Calculated properties

formula; symmetry; method; average nearest-neighbor distance at the 12-coordinate Zn site [Å]
TaNbPt2Zn8; #12; r²SCAN; 2.767
ZnSn2; C2/m; r²SCAN; 3.138